| formula | space group | functional | screening parameter [Å⁻¹] |
|---|---|---|---|
| Sr2AlO3F | P4/nmm | a fit to the RPA's screening (on r2SCAN's bands) | 1.44 |
| Li2SrSiSe4 | I-42m, tetragonal | a fit to the RPA's screening (on r2SCAN's bands) | 1.19 |
| Ba2SrWO6 | C2/m, monoclinic | a fit to the RPA's screening (on r2SCAN's bands) | 1.38 |
| ScAl(BO3)2 | R-3, rhombohedral | a fit to the RPA's screening (on r2SCAN's bands) | 1.51 |